With r2SCAN+rVV10, we obtain for the reaction Ge-Ge + HF → Ge-F + H-Ge of one molecule with one Ge-Ge bond in amorphous phase of GeSe (at one 2.55 Å bond picked as typical, with the attacked Ge bonded to 2 Se and 2 Ge, and the leaving Ge to 3 Se and 1 Ge at angles of 105°, 115° and 132° to the bond, in the product) (remark: a learned potential made the glass) a Bader charge of the attacked Ge of 1.09 e, a Bader charge of the leaving Ge of 1.11 e, a Bader charge of the molecule's F of -0.74 e and a Bader charge of the transferred H of -0.26 e.
With r2SCAN+rVV10, we obtain for the reaction Ge-S + H2 → Ge-H + H-S of one molecule with one Ge-S bond in amorphous phase of GeS2 (at one 2.33 Å bond picked for a low transition state, with the attacked Ge bonded to 4 S, and the leaving S to 3 Ge at angles of 76° and 81° to the bond, in the product) (remark: a learned potential made the glass) a Bader charge of the attacked Ge of 1.39 e, a Bader charge of the leaving S of -0.30 e, a Bader charge of the molecule's attacking H of -0.28 e and a Bader charge of the transferred H of 0.01 e.